Calculations on the reaction RuO4 → RuO3* + O* at a full inhibitor layer of ethanethiol (bound by EtSH → C2H5S* + ½ H2; 6.3 per nm²), less one molecule per cell, on Ru (0001), bare (1.57 nm² cell, gas at 10 Pa) with transition-state theory on rev-vdW-DF2//r2SCAN+rVV10 (remark: not checked against measurements; an unconfirmed saddle; the inhibitors move aside, over an unknown barrier; with estimated vibrations) yield a log10 of the back-reaction rate constant in s⁻¹ at 250 °C of 2.6 and a decadic logarithm of the reaction probability per incident molecule at 250 °C of 0.0.
Calculations on the reaction HfCl4 → HfCl3* + Cl* at a full inhibitor layer of butanethiol (bound by BuSH → C4H9* + S* + ½ H2; 2.7 per nm²), less one molecule per cell, on W (110), bare (1.48 nm² cell, gas at 10 Pa) with transition-state theory on rev-vdW-DF2//r2SCAN+rVV10 (remark: not checked against measurements; an unconfirmed saddle; with estimated vibrations) yield a log10 of the back-reaction rate constant in s⁻¹ at 250 °C of 9.8 and a decadic logarithm of the reaction probability per incident molecule at 250 °C of 0.0.
With transition-state theory on ωB97M-V//r2SCAN+rVV10, we obtain for the reaction O-H* + Hf(MeCp)2Me2 → O-Hf(MeCp)2Me* + CH4 (Hf(MeCp)2Me2 = dimethylbis(methylcyclopentadienyl)hafnium) at a full inhibitor layer of bis(dimethylamino)dimethylsilane (bound by SiMe2(NMe2)2 + H* → SiC4H12N* + C2H7N; 1.7 per nm²) on a-HfO2 (6.7 OH/nm²) (1.19 nm² cell, gas at 10 Pa) (remark: not checked against measurements; one patch of a glass that a learned potential made; with estimated vibrations) a log10 of the back-reaction rate constant in s⁻¹ at 250 °C of -16.2, an activation energy from the local Arrhenius slope for gaseous product desorption at 250 °C of 0.27 eV, a 250 °C desorption rate constant of the gaseous product, as log10(k/s⁻¹) of 10.4 and a decadic logarithm of the reaction probability per incident molecule at 250 °C of -15.9.
Calculations on the reaction Mo(CO)6 → Mo(CO)5* + CO* at a full inhibitor layer of trimethoxy(phenyl)silane (bound by SiPh(OMe)3 → SiC9H13O3* + ½ H2; 1.3 per nm²) on Mo (110), bare (1.54 nm² cell, gas at 10 Pa) with transition-state theory on optB88-vdW//r2SCAN+rVV10 (remark: not checked against measurements; from a constrained structure, not a true saddle; with estimated vibrations) yield a log10 of the back-reaction rate constant in s⁻¹ at 250 °C of 8.9 and a decadic logarithm of the reaction probability per incident molecule at 250 °C of 0.0.
With transition-state theory on optB88-vdW//r2SCAN+rVV10, we obtain for the reaction benzaldehyde → C7H5O* + H* (by C-H scission, on the surface's metal atoms) on pristine (100) surface of TiN (1.16 nm² cell, gas at 10 Pa) (remark: r2SCAN+rVV10 missed its lab check on sticking probabilities; the product is barely a minimum) a log10 of the back-reaction rate constant in s⁻¹ at 250 °C of 12.7.
With transition-state theory on optB88-vdW//r2SCAN+rVV10, we obtain for the reaction [C5H7O2]* + Hf(NMe2)4 → NMe2* + [C5H7O2]Hf(NMe2)3* (Hf(NMe2)4 = tetrakis(dimethylamido)hafnium) at a full inhibitor layer of acetylacetone (enol) (bound by Hacac → C5H7O2* + ½ H2; 2.7 per nm²), less one molecule per cell, on Cu (111), bare (1.48 nm² cell, gas at 10 Pa) (remark: not checked against measurements; a product has no bond to the surface, and might desorb; from a constrained structure, not a true saddle; with estimated vibrations) a log10 of the back-reaction rate constant in s⁻¹ at 250 °C of 7.0.